DFT results

Formula & Symmetry & Functional & Remark & Result \\
\hline
ErAgS$_{2}$ & I4$_{1}$md, No. 109 & r2SCAN & has imaginary modes & most imaginary phonon frequency -70 cm-1; highest phonon frequency 344 cm-1; highest longitudinal phonon frequency at gamma 325 cm-1 \\
Ba$_{4}$Mg$_{6}$F$_{19}$ & I23, No. 197 & r2SCAN & has imaginary modes & most imaginary phonon frequency -107 cm-1 \\